Calculated properties

| formula | case | functional | remark | result |
|---|---|---|---|---|
| clean rhodium (111) surface | ordered monolayer of the thiol C11H24S (R-SH → RS* + ½ H2, R = undecyl), areal density 4.02 nm⁻², 1-molecule supercell | rev-vdW-DF2 | not checked against measurements | monolayer formation energy per molecule from the uncoated substrate and the vapor (negative values favorable) -2.89 eV; area-normalized reaction energy with respect to the uncoated substrate and the vapor (negative values favorable) -11.6 eV/nm²; work function of the unfunctionalized surface 5.47 eV |
| bare ZnO(10-10) in the wurtzite structure | ordered monolayer of the thiol C12H10S (R-SH → RS* + H*, R = biphenyl-4-yl, H* on a surface anion), areal density 2.39 nm⁻², 2-molecule supercell | BEEF-vdW on rev-vdW-DF2 geometries | not checked against measurements | monolayer formation energy per molecule from the uncoated substrate and the vapor (negative values favorable) -2.11 eV |